{"formula": "HfO2 in the tetragonal P42/nmc phase with 6.25% yttrium and 6.25% tantalum substitution on the cation sublattice", "case": "relaxed lattice parameters and positions (zero stress), one Hf28Y2Ta2O64 SQS, no configurational averaging", "xc": "PBEsol", "remark": "the same calculation in r2SCAN+rVV10 missed its lab check; the tetragonal cell is distorted, and is tetragonal only on average", "relative energy with respect to the ferroelectric Pca2_1 phase [meV per formula unit]": 53.5}